{"formula": "tetragonal Ba₂PdPt₃Sb₄", "sg": "P4̄m2", "xc": "r²SCAN", "ħω_p [eV]": 4.00, "√⟨v_F²⟩ [×10⁵ m/s]": 5.30, "ρλ [×10⁻¹⁶ Ω m²]": 18.0, "ħω_p,min [eV]": 2.39, "largest intraband plasma frequency [eV]": 4.60, "ρλ product along the best axis [×10⁻¹⁶ Ω m²]": 13.6}
{"formula": "orthorhombic CaPdZn₃", "sg": "Cmcm", "xc": "r²SCAN", "ħω_p [eV]": 4.49, "√⟨v_F²⟩ [×10⁵ m/s]": 5.97, "ρλ [×10⁻¹⁶ Ω m²]": 16.0, "ħω_p,min [eV]": 3.87, "largest intraband plasma frequency [eV]": 5.03, "ρλ product along the best axis [×10⁻¹⁶ Ω m²]": 12.7}